Simulation summary

compound; space group; system; functional; remark; result
Mo(CO)2 adsorbed on tetragonal MoSi2(110) with mixed Mo/Si termination; -; -; rev-vdW-DF2; -; "d(Mo_ads–Si_surf), shortest 2.35 Å; minimum Mo(ads)-Mo(surf) bond distance 2.94 Å; d(C_ads–Mo_surf), shortest 1.99 Å; d_Mo–C of the adsorbed species 2.17 Å; longest intra-adsorbate Mo-O bond length 2.32 Å; d_C–O of the adsorbed species 1.22 Å"
non-crystalline In–Ga–Zn oxide with [In]:[Ga]:[Zn] = 1:1:2; -; "Zn atom (neighbours O at 2.00, 2.07, 2.09 and 2.15 Å; H at 1.66 Å; nearest metal Zn at 2.85 Å; 1.66 Å from the defect) at interstitial H (charge -1; as H on metal; nearest metals Zn at 1.7 Å, Zn at 1.7 Å, Ga at 2.5 Å, Zn at 3.0 Å and Ga at 3.2 Å)"; r²SCAN; "not checked against measurements; a learned potential made the glass; usually not the lowest form at this charge; without the cell's charged background, about 0.2 eV higher per unit of positive charge; with the core hole its sign may differ"; "ΔEB(Zn 1s, initial state) with respect to the pristine-film Zn average 0.23 eV; Zn 1s binding energy shift in the initial-state approximation, relative to the same atom without the defect -0.25 eV"
GaN(10-10) with coadsorbed NH2 and H, one on each first-layer Ga and N atom, respectively; -; "Cl atom (in ClMoO2; bonded to Mo) of the adsorbed product of the step N-H* + MoO2Cl2 → N-MoO2Cl* + HCl, coverage 1.01 × 10¹⁴ cm⁻²"; r²SCAN+rVV10; the product may have lower forms; "bond length d(Cl-Mo) 2.39 Å; height z (z = 0 at the top heavy atom of the adsorbate-free surface) 1.8 Å"
cyclo[CH(O)CH2CHCHCHCH] adsorbed on Ru(10-15); -; -; rev-vdW-DF2; -; "d(O_ads–Ru_surf), shortest 2.08 Å; d(C_ads–Ru_surf), shortest 2.16 Å; d_O–C of the adsorbed species 1.49 Å; d_max(C-C) within the adsorbate 1.52 Å"
quartz-type germania; -; In_Ge center; DD-RSH-CAM; -; "shortest In–O bond length, q = +3 1.94 Å; off-center displacement of In (charge state +3) 2.05 Å; shortest In–O bond length, q = 0 1.95 Å; off-center displacement of In (charge state 0) 0.48 Å; shortest In–O bond length, q = -1 1.99 Å; off-center displacement of In (charge state -1) 0.14 Å"
CHNH2(ads) → NH2(ads) + CH(ads) on Mo3Si(110) with Si termination; -; -; harmonic transition-state theory on r²SCAN+rVV10//rev-vdW-DF2; the same calculation in rev-vdW-DF2 missed its lab check on barriers; "200 °C forward rate constant, log10(k/s⁻¹) 3.5; 300 °C forward rate constant, log10(k/s⁻¹) 5.3; 400 °C forward rate constant, log10(k/s⁻¹) 6.6; log10 of the site-normalized backward rate constant in s⁻¹ at unit coverages, 300 °C 0.4"
Si2N2O; Cmc21; vacancy of N, charge -2, spin 1/2, about C1 symmetry, nucleus: N with 3 Si at 1.68 to 1.88 Å, 1.88 Å from the atom with the most spin; HSE06; -; "smallest-magnitude principal value of the ¹⁴N hyperfine tensor 37.7 MHz; ¹⁴N HFC principal value Aii (second largest in magnitude) 38.2 MHz; principal ¹⁴N hyperfine coupling constant of largest magnitude 43.1 MHz; core-polarization contribution to the ¹⁴N isotropic hyperfine coupling constant -0.75 MHz"
non-crystalline In–Ga–Zn oxide with [In]:[Ga]:[Zn] = 1:3:6; -; Ga atom (bonded to 4 O at 1.83 to 1.89 Å), sample 3, generated by quenching, no defect introduced; r²SCAN with semicore states; "such values missed their lab check; a learned potential made the glass"; ⁷¹Ga quadrupolar coupling constant C_Q 17.4 MHz